First-principles data

When monoclinic Ge₄S₂SeTe (Pm) is calculated with DFT-LDA (remark: doubtful: it includes the strain energy of another functional's geometry), the energy of formation is -0.2 eV/atom.
We ran HSE on the (010) surface of Sb4SeTe5 (C2/m) (6.3 Å film) (remark: doubtful: the step to a band edge, which was taken from another method's bands, may not hold here) and found that its theoretical band gap is 0.2 eV.
When nitrogen at the oxygen position (next to 1 Ge and 2 Si) in orthorhombic ordered Ge₀.₅Si₀.₅O₂ (Cmmm) (25% N doping, +2% biaxial strain in the (001) plane ({001} in the parent tetragonal cell)) is calculated with GGA-PBEsol (remark: doubtful), the largest spin moment on one atom is 0.307 μB.
When the (11-20) face of hexagonal molybdenum phosphide (film 8.1 angstroms in thickness) is calculated with rev-vdW-DF2, the density of states within about 0.2 eV of the Fermi level is 0.966 states/eV per atom.
We ran WC on InLiO (P4/mmm) and found that its density of states within about 0.2 eV of the Fermi level is 0.143 states/eV per atom.
When monoclinic NbTaLu₂O₈ (P2) is calculated with GGA-PBE, the energy of formation is -3.2 eV/atom.
When the (0001) face of hexagonal SnMn₃ (P6₃/mmc) (film 6.5 angstroms in thickness) is calculated with GGA-PBE, the work function is 4.4 eV.
We ran DFT-LDA on the (001) face of frohbergite (iron ditelluride) (film 9.7 angstroms in thickness) and found that its work function is 5.0 eV.
When the (010) face of monoclinic sodium hydroxide (film 11.8 angstroms in thickness) is calculated with GGA-PBEsol, the ionization energy is 4.0 eV.
We ran GGA-PBE on the (100) surface of NbMo (Cmmm) (9.7 Å film) and found that its mean distance to the nearest neighbour is 2.704 Å, its distance between the film's outermost nuclei is 7.987 Å and its shortest distance between two atoms is 2.642 Å.
We ran HSE06@PBE on monoclinic InAl₅P₃As₃ (Cm) and found that its theoretical band gap is 1.9 eV.
When a neutral zirconium-site vacancy in hexagonal InZrMgC (P-6m2) (supercell size: 32 atoms) is calculated with GGA-PBEsol, the density of states within about 0.4 eV of the Fermi level is 0.405 states/eV per atom.
When the (110) face of bct tin (I4/mmm) (film 15.1 angstroms in thickness) is calculated with GGA-PBEsol, the work function is 4.1 eV. In the lab, Sn (A5, I41/amd) shows a work function of 4.31 eV (photoelectric).
We ran GGA-PBEsol on neutral oxygen at an interstitial site in hexagonal Ga₂La (P6/mmm) (supercell size: 24 atoms) and found that its largest shift of a host atom is 0.363 Å.
We ran PBE+D3(BJ) on a sheet of monoclinic Pt₂SnSe₆ (C2/m) (1 layer thick) and found that its cleavage energy is 0.5 J/m2.
We ran GGA-PBEsol on selenium at the tellurium position in a sheet of molybdenum ditelluride (MoTe₂) (substitution level 1/24) and found that its substitution energy is -0.6 eV.
We ran r²SCAN on trigonal CrZrCN (P3m1) and found that its density of states within about 0.2 eV of the Fermi level is 0.577 states/eV per atom, its mean Fermi velocity is 2.889 10⁵ m/s, its spin polarisation near the Fermi level is 51.75 % and its largest spin moment on one atom is 1.982 μB.
We ran GGA-PBE on the (100) face of orthorhombic Ga₂In₃P₃As₂ (Imm2) (film 8.3 angstroms in thickness) and found that its ionization energy is 5.0 eV.
When the (100) face of tetragonal ordered Hf₀.₅Zr₀.₅S₂ (I-4m2) (film 10.1 angstroms in thickness) is calculated with r²SCAN, the surface energy is 0.3 J/m2.
When the (11-20) face of rhombohedral InHg₂AgY₄ (R-3m) (film 12.9 angstroms in thickness) is calculated with r²SCAN, the mean distance to the nearest neighbour is 3.121 Å, the distance between the film's outermost nuclei is 10.97 Å and the shortest distance between two atoms is 2.992 Å.
We ran GGA-PBE on the (110) face of cubic SnLi₂Pb (Fm-3m) (film 9.9 angstroms in thickness) and found that its work function is 3.5 eV.
We ran r²SCAN on Au substituting for Ni in ThNi2 (Fd-3m) (1 in 16) and found that its lattice constant a is 7.339 Å, its mean distance from the doped site to its 6 nearest neighbours is 2.649 Å and its change in volume per atom is 2.332 %.
When the (001) face of tetragonal ordered Hf₀.₅Zr₀.₅N (I4₁/amd) (film 6.8 angstroms in thickness) is calculated with GGA-PBE, the theoretical band gap is 0.0 eV.
When the (11-20) surface of MnFePtNi (R3m) (8.0 Å film) is calculated with GGA-PBEsol (remark: not the ground state), the net moment is 1.8 μB/atom.
We ran PET-OMAD-S (machine-learned potential) on bromine at the selenium position (4-fold site) in monoclinic trinickel tetraselenide (substitution level 1/16) and found that its substitution energy is 0.3 eV.
When Lu3ScAu4Sn4 (P-43m) is calculated with PET-OMAD-S (machine-learned potential), the shear modulus (Hill average) is 40.20 GPa, the Young's modulus (Hill average) is 105.0 GPa, the highest zone-centre vibration of the computed cell is 206.7 cm⁻¹, the energy of mixing from ScAuSn and LuAuSn in the F-43m structure is 5.024 meV/atom, the Poisson's ratio (Hill average) is 0.306 and the longitudinal speed of sound in a polycrystal is 3.629 km/s.
When MnFePdNi2Pt3 (Amm2) is calculated with PW91, the net moment is 1.2 μB/atom.
We ran GGA-PBEsol on a neutral tellurium-site vacancy (next to 2 Ag, 3 Ta and 7 Te) in monoclinic Ta₂AgLiTe₆ (C2/m) (supercell size: 30 atoms) and found that its density of states within about 0.4 eV of the Fermi level is 0.325 states/eV per atom.
When Ga substituting for Cr in a sheet of GeCrTe3 (1 in 6) is calculated with HSE, the theoretical widest gap near the Fermi level is 0.982 eV, the theoretical gap between filled and empty levels is 0.982 eV, the net spin moment of the cell is 15 μB and the largest spin moment on one atom is 3.288 μB.
When the (11-20) face of rhombohedral ordered Sn₀.₅Ge₀.₂₅Si₀.₂₅ (R3m) (8.6-Å-thick slab passivated with hydrogen) is calculated with RPBE, the electron affinity is 3.5 eV.
We ran DFT-LDA on hexagonal MoVN₂ (P6₃/mmc) and found that its density of states within about 0.4 eV of the Fermi level is 0.412 states/eV per atom.
When the (11-20) surface of L11 PtCu (R-3m) (8.2 Å film) is calculated with GGA-PBE, the work function is 4.9 eV.